Formula & Symmetry & Theory & Result \\
\hline
Li2SrUF8 & I-4 & r2SCAN+U shifted to the HSE06 gap & n$_{∞}$ 1.50; optical permittivity ε$_{opt}$ 2.26; index of refraction at 589 nm 1.51; double refraction at long wavelengths 0.025; birefringence at a wavelength of 589 nm 0.027; Abbe number 77 \\
monoclinic molybdenum pentafluoride & No. 15 & r2SCAN+U+rVV10 shifted to the HSE06 gap & n$_{∞}$ 1.73; optical permittivity ε$_{opt}$ 3.01; index of refraction at 589 nm 1.80; double refraction at long wavelengths 0.166; birefringence at a wavelength of 589 nm 0.088; direct optical absorption onset E$_{onset}$ at 1 μm⁻¹ 2.03 eV \\
rhombohedral AcRbSSe & No. 160 & r2SCAN+rVV10 shifted to the HSE06 gap & n$_{∞}$ 2.11; optical permittivity ε$_{opt}$ 4.43; index of refraction at 589 nm 2.20; double refraction at long wavelengths 0.073; birefringence at a wavelength of 589 nm 0.095; Abbe number 15 \\
tetragonal BaCaMo$_{2}$O$_{8}$ & No. 119 & r2SCAN shifted to the HSE06 gap & n$_{∞}$ 1.88; optical permittivity ε$_{opt}$ 3.54; index of refraction at 589 nm 1.92; double refraction at long wavelengths 0.103; birefringence at a wavelength of 589 nm 0.110; Abbe number 32 \\
triclinic C$_{32}$H$_{32}$N$_{2}$O$_{4}$S$_{4}$ & No. 2 & r2SCAN+rVV10 shifted to the HSE06 gap & n$_{∞}$ 2.04; optical permittivity ε$_{opt}$ 4.18; index of refraction at 589 nm 2.35; double refraction at long wavelengths 0.933; birefringence at a wavelength of 589 nm 1.801; direct optical absorption onset E$_{onset}$ at 1 μm⁻¹ 1.85 eV \\
triclinic La$_{3}$MgO$_{12}$Ti$_{4}$ & No. 1 & r2SCAN+U shifted to the HSE06 gap & n$_{∞}$ 2.34; optical permittivity ε$_{opt}$ 5.48; index of refraction at 589 nm 2.47; double refraction at long wavelengths 0.087; birefringence at a wavelength of 589 nm 0.342; direct optical absorption onset E$_{onset}$ at 1 μm⁻¹ 1.77 eV \\
tetragonal CdCu$_{4}$S$_{8}$Sn$_{2}$Zn & No. 111 & r2SCAN shifted to the HSE06 gap & n$_{∞}$ 2.80; optical permittivity ε$_{opt}$ 7.86; index of refraction at 589 nm 3.04; double refraction at long wavelengths 0.153; birefringence at a wavelength of 589 nm 0.167; direct optical absorption onset E$_{onset}$ at 1 μm⁻¹ 1.16 eV \\
Tl2Ca(SeO3)2 & C2/m & r2SCAN+rVV10 shifted to the HSE06 gap & n$_{∞}$ 2.05; optical permittivity ε$_{opt}$ 4.20; index of refraction at 589 nm 2.12; double refraction at long wavelengths 0.121; birefringence at a wavelength of 589 nm 0.124; Abbe number 20 \\